Simulation summary

W6Mo [C2/m]
functional: PET-MAD-S 1.6 (machine-learned potential)
lowest optical phonon at the zone centre (negative if imaginary): 88.33 cm⁻¹

Co2PtNiAl4 [P4/mmm]
functional: PET-OMat-S (machine-learned potential)
lowest optical phonon at the zone centre (negative if imaginary): 67.16 cm⁻¹

CoNiAl2 [Pmm2, orthorhombic]
functional: PET-OMat-S (machine-learned potential)
lowest optical phonon at the zone centre (negative if imaginary): 121.5 cm⁻¹

IrCo [C2/m, monoclinic]
functional: MACE-MPA-0 (machine-learned potential)
lowest optical phonon at the zone centre (negative if imaginary): 97.14 cm⁻¹

TaNbC2 [P-6m2]
functional: SevenNet-l3i5 (machine-learned potential)
lowest optical phonon at the zone centre (negative if imaginary): 117.1 cm⁻¹

SnBiSbTe4 [R3m]
functional: LDA
lowest optical phonon at the zone centre (negative if imaginary): 35.86 cm⁻¹

BeCd2SSe2 [Imm2]
functional: PET-OMat-S (machine-learned potential)
lowest optical phonon at the zone centre (negative if imaginary): 43.62 cm⁻¹

HfTi5N6 [C2/m, monoclinic]
functional: MACE-MPA-0 (machine-learned potential)
lowest optical phonon at the zone centre (negative if imaginary): 126.2 cm⁻¹

In2GaPAs2 [P3m1]
functional: PBE
lowest optical phonon at the zone centre (negative if imaginary): 42.78 cm⁻¹

Zn2PBr [P3m1, trigonal]
functional: PET-MAD-S 1.6+D3(BJ) (machine-learned potential)
lowest optical phonon at the zone centre (negative if imaginary): 53.95 cm⁻¹

ordered Sb2Se0.5Te2.5 [Cm, monoclinic]
functional: PBE
lowest optical phonon at the zone centre (negative if imaginary): 33.42 cm⁻¹

Mo3Al [Immm, orthorhombic]
functional: SevenNet-l3i5 (machine-learned potential)
lowest optical phonon at the zone centre (negative if imaginary): 92.59 cm⁻¹